Within r2SCAN meta-GGA, Y₂VPt₃Ge₄ (P-4m2) is found to have a d ln M/d ln V of 1.02 and an incompressibility K of 136 GPa.
KTlSrCl₆ (P-31c) was studied in r2SCAN+rVV10, where its Bader partial charge averaged over K sites equals 0.87 e, its Bader partial charge averaged over Tl sites equals 1.41 e, its Bader partial charge averaged over Sr sites equals 1.64 e and its Bader partial charge averaged over Cl sites equals -0.65 e.
Ba₂Eu₂Cu₂Ti₂O₁₁ (P4/mmm) was studied in r2SCAN meta-GGA, where its Ti–O nearest-neighbor distance equals 1.87 Å, its Cu–O nearest-neighbor distance equals 1.96 Å, its Eu–O nearest-neighbor distance equals 2.44 Å and its Ba–O nearest-neighbor distance equals 2.77 Å.
Within r2SCAN+U, CdFe2AsO4 (C2/c) is found to have a magnetization M of 0.00 Bohr magnetons per atom.